PBEsol run on InCu₂BTe₃Se in P1 finished: reciprocal of the direction-averaged inverse hole effective mass = 0.163 m₀, VRH shear modulus G = 28.04 GPa, VRH Young's modulus = 73.53 GPa, highest zone-center phonon frequency of the computed cell = 501.8 cm^-1, ΔE_mix vs. I4̄ Cu₂InBSe₄ and I4̄ Cu₂InBTe₄ = 10.86 meV atom⁻¹, Voigt-Reuss-Hill Poisson ratio ν_VRH = 0.311
PBEsol run on ZnLiCsS₂ in I4̄m2 finished: ε(0) = 9.7